Simulation summary

Calculations on lithium substituting for indium (LiIn) in bixbyite In2O3 [Ia-3] (q = 0, point group C2) with PBEsol at r²SCAN's lattice yield an average distance between the defect Li and its 4 neighbouring O atoms in a supercell of 80 lattice sites sampled at a single k-point of 2.092 angstrom and an O–O bond length at the defect (80-site supercell, single k-point) of 1.493 angstrom.